Computed values

According to r²SCAN, Pb₇Gd₃ [Cmmm, no. 65] has a magnetic moment of 2.2 μB per atom.
At the r²SCAN level, PdFeCo₂ [P4/nmm, no. 129] shows a magnetic moment of 1.7 μB per atom.
According to MN15-L, VSi₂C₃ [Cmc2₁, no. 36] (Cmc21 ordering, 44% unlike pairs) has a magnetic moment of 0.2 μB per atom.
At the mBEEF level, MnSn2 [I4/mcm] (+2.4% biaxial strain in the (110) plane) shows a magnetic moment of 1.2 μB per atom.
At the HSE06 level, Pd₇Co [Fm3̄m, no. 225] (at the lattice parameters of CoFe₇) shows a magnetic moment of 0.6 μB per atom.
At the r²SCAN level, NiCo₅ [Cmmm, no. 65] shows a magnetic moment of 1.6 μB per atom.
Measurements on unstrained Co2MnSi (full-Heusler, Fm-3m) find a saturation moment per atom of 1.27 μB (bulk). At the PBEsol+SOC level, full-Heusler Co₂MnSi (+2.4% (001) biaxial strain) shows a magnetic moment of 1.2 μB per atom.
At the LDA+SOC level, MnHgTe₂ [P3m1, no. 156] (remark: not the ground state) shows a magnetic moment of 1.2 μB per atom.
According to LDA, rutile VO2 [P42/mnm] has a magnetic moment of 0.3 μB per atom.
At the LDA level, WNiO₄ [P2/c, no. 13] (↑↑↓↓ spin order) shows a magnetic moment of 0.0 μB per atom.
At the PBEsol level, AlCoIrMn [P4/nmm, no. 129] (uniaxial strain ∥ [001]: +2.4%) shows a magnetic moment of 1.1 μB per atom.
At the r²SCAN level, Pd₂GdSi₂ [I4/mmm, no. 139] (uniaxial strain ∥ [001]: -1.5%) shows a magnetic moment of 1.4 μB per atom.
At the r2SCAN+rVV10 level, CuCo₃WTa [R3m, no. 160] shows a magnetic moment of 1.1 μB per atom.
According to HSE06, Ni₄AuFe₂ [Imm2, no. 44] has a magnetic moment of 1.3 μB per atom.
According to rVV10, Hf₂VTiS₈ [P3̄m1, no. 164] has a magnetic moment of 0.1 μB per atom.
At the HISS level, Li14Mn2O9 [P-3] shows a magnetic moment of 0.4 μB per atom.
At the PBEsol level, AlRh₃Gd₂ [R3̄m, no. 166] (7.5 GPa) shows a magnetic moment of 2.3 μB per atom.
According to HSE06, NiSr₃N₂O [P4/mmm, no. 123] (-0.75% (001) biaxial strain) has a magnetic moment of 0.0 μB per atom.
According to HSE06, Ti2Mn2Rh2AlGe [P-4m2] has a magnetic moment of 0.1 μB per atom.
At the BEEF-vdW level, Co2Rh2NiAg [Amm2] (on the lattice of Co2Cu2NiAg) shows a magnetic moment of 0.9 μB per atom.
According to HSE06, Nd₂S₂Te [I4/mmm, no. 139] has a magnetic moment of 1.2 μB per atom.
At the LDA level, OsKOCl₄ [C2/m, no. 12] (uniaxial strain ∥ [010]: +1.6%) shows a magnetic moment of 0.0 μB per atom.
At the PBEsol+SOC level, NaUO3 [Pm-3m] shows a magnetic moment of 0.2 μB per atom.
According to LDA, FeYB [P4/nmm, no. 129] has a magnetic moment of 0.0 μB per atom.